Simulation summary

- orthorhombic AlGaS2Se (No. 36): GLLB-SC hole mass (harmonic mean over directions) 1.119 m_e
- tetragonal Sr2OTe (No. 129): LDA hole mass (harmonic mean over directions) 0.579 m_e, median energy of the optical transitions 5.294 eV
- Ba2AsTaO6 (Fm-3m): PBEsol hole mass (harmonic mean over directions) 0.326 m_e, shear modulus (Hill average) 76.44 GPa, Young's modulus (Hill average) 196.6 GPa, median energy of the optical transitions 6.157 eV, Poisson's ratio (Hill average) 0.286
- Cs3LuF6 (Fm-3m): r2SCAN (remark: doubtful) hole mass (harmonic mean over directions) 5.120 m_e
- tetragonal AuCd2InS4 (No. 121): r2SCAN hole mass (harmonic mean over directions) 0.249 m_e
- hexagonal K2ScInO4 (No. 187), +2% biaxial strain parallel to (0001), zero out-of-plane strain: HSE06 (remark: doubtful) hole mass (harmonic mean over directions) 1.246 m_e
- tetragonal Re2AlGaSi2 (No. 119): PBEsol (remark: doubtful: the gap is so narrow that the bands may be inverted) hole mass (harmonic mean over directions) 0.245 m_e
- Be2PN3 (Cmc21): r2SCAN hole mass (harmonic mean over directions) 0.963 m_e